DFT results

Within GGA-PBEsol, CoIrGe2 (Pmn2_1) (remark: without LO-TO splitting) is found to have a highest-frequency Γ mode without LO–TO splitting of 287 cm⁻¹.

Within GGA-PBEsol, ordered Mg0.2Cd0.8Se0.4Te0.6 (R3m) (at 2 GPa) (remark: without LO-TO splitting) is found to have a highest-frequency Γ mode without LO–TO splitting of 288 cm⁻¹.

Sc3Sb2S (Immm) was studied in GGA-PBEsol, where its formation energy from the elements equals -1.28 eV atom⁻¹.

CsSrSb (P4/nmm) was studied in r²SCAN, where its m_e* equals 0.24 mₑ.

Within GGA-PBEsol, Mg4AlSn (P4/mmm) is found to have a second-order elastic constant C33 of 67.79 GPa, a second-order elastic constant C44 of 28.70 GPa, a Poisson's ratio from the Hill-averaged bulk and shear moduli of 0.265, a polycrystalline longitudinal elastic wave velocity v_l of 5.215 km/s, a transverse sound velocity v_t of the polycrystalline aggregate of 2.950 km/s and a Debye characteristic temperature from elastic data of 334.8 K.

Within GGA-PBEsol, Cd4SnGeO8 (C2/m) (+0.5% biaxial strain in the (010) plane) is found to have an average volume per atom of 13.3 Å³/atom.

KBa2InBr6 (R3) was studied in r²SCAN, where its m_e* equals 1.25 mₑ.

NaScS2O8 (P-3m1) was studied in SevenNet-0 (machine-learned potential) (remark: without LO-TO splitting), where its highest-frequency Γ mode without LO–TO splitting equals 1229 cm⁻¹.

Within WC, TlHgRhI6 (P312) is found to have a formation energy from the elements of -0.49 eV atom⁻¹.

Within r²SCAN, Ge7Sb (R3m) is found to have a crystallographic density D_x of 6.359 g cm⁻³, an avg. NN distance r_NN of 2.722 Å, an a-axis lattice constant of 7.771 Å, a c lattice constant of 9.440 Å, a mean Sb–neighbor distance (3 nearest neighbors) of 2.737 Å and a mean Ge–neighbor distance (3 nearest neighbors) of 2.723 Å.

In the lab, ZnSe (F-43m) shows an electronic permittivity of 5.75 (286 K). In the lab, ZnSe (cubic, F-43m) shows a refractive index of 2.6 (single crystal, at 633 nm). Within r2SCAN+D3(BJ), ZnSe (R3m) is found to have an average high-frequency dielectric constant of 6.319 and a mean long-wavelength refractive index of 2.514.

HfAlC2 (P4/mmm) (+2.4% [001] uniaxial strain) was studied in HISS, where its lowest q = 0 optical phonon frequency ν_opt (minus sign if imaginary) equals 188.3 cm⁻¹.

SrNiSi (P4/nmm) (+0.5% biaxial strain in the (001) plane) was studied in CHGNet 0.3.0 (machine-learned potential) (remark: doubtful: it relaxed to a cell whose proportions differ from the given one's by over 8%), where its lowest q = 0 optical phonon frequency ν_opt (minus sign if imaginary) equals -103.9 cm⁻¹.

TiTaC (P2_1/m) was studied in SevenNet-0 (machine-learned potential) (remark: doubtful: the cell is unstable against strain in DFT), where its K_0 equals 184 GPa.

Within AM05, CuCo3Pt2 (P2/m) is found to have a DOS within ~0.2 eV of E_F of 1.223 states/eV per atom, a spin polarization near the Fermi level of -67.05 % and a largest local spin magnetic moment μ_spin of 1.743 Bohr magnetons.

Within r²SCAN, Ag2Al2SO3 (Pc) is found to have a calculated E_g of 1.42 eV.

Within r²SCAN, BeP (C2/m) is found to have a DOS within ~0.2 eV of E_F of 0.128 states/eV per atom.

Within r2SCAN+D4, InPS3 (C2/m) (remark: doubtful: it includes the strain energy of another functional's geometry) is found to have a formation energy from the elements of -0.29 eV atom⁻¹.

Li2ZnBr3Cl (Cm) was studied in SG4, where its formation energy from the elements equals -1.32 eV atom⁻¹.

Within optB88-vdW, CaMg2S3 (P-3m1) is found to have a direction-averaged hole mass m_h (harmonic mean) of 0.537 mₑ.

SrNiSeO6 (P312) (at 6 GPa) was studied in B3PW91, where its calculated minimum vertical band gap equals 3.420 eV.

Within HSE12s, TiPtCu (P4/nmm) is found to have an average volume per atom of 14.6 Å³/atom.

Within GGA-PBEsol, ordered Sn0.2Ge0.8 (Imma) (-1.2% biaxial strain parallel to (100)) is found to have a calculated E_g of 0.00 eV.

Sc2Fe3Ir (R-3m) was studied in SevenNet-l3i5 (machine-learned potential), where its average volume per atom equals 14.7 Å³/atom.